Simulation summary

r2SCAN+rVV10 with HSE06 band edges predicts that Ar in an interstitial position (Ar_i) in ordered Ga0.5Al0.5Sb in P-4m2 (ordered phase of the alloy) (remark: a lower state may be missing) has a single stable charge state of the dopant of 0.00 e. DFT-HSE06 gives an O atom occupying a Se lattice site (OSe) in clausthalite (PbSe) (remark: this method missed its lab check) a single stable charge state of the dopant of 0.00 e. DD-RSH-CAM predicts that a Sn atom occupying a Ge lattice site (SnGe) in ordered GeSe0.25S0.75 in P-1 (ordered compound, not a random alloy, Wyckoff site 2i, 3 × S at d_avg = 2.44 Å) has a single stable charge state of the dopant of 0.00 e.